Computed values

[r²SCAN ΔSCF on r²SCAN+rVV10 geometries] adsorbate-free Ta(110), B atom (in BCl2; bonded to 2 Cl, and to 3 Ta of the surface) of the adsorbed product of the step BCl3 → BCl2* + Cl*, coverage 0.81 per nm² (remark: its lab check passed, but had no case like this; the product may have lower forms): B 1s core-level binding energy relative to E_F (calibrated against one experimental peak) = 189.51 eV
[HSE06 ΔSCF on r²SCAN+rVV10 geometries] bare (0001) face of beta-Si₃N₄, B atom (in BF2; bonded to 2 F, and to N of the surface) of reacted BF3 (split into BF2 (on N and Si) and F (on Si)), coverage 0.67 per nm² (remark: its lab check passed, but had no case like this; the surface is metastable, as it has a lower form; other products may be lower; less sure, as electrons probably drifted into a level that the hole pulls down): binding energy E_b of the boron 1s level with respect to the vacuum level of the surface without adsorbates (calibrated to one measured line) = 200.18 eV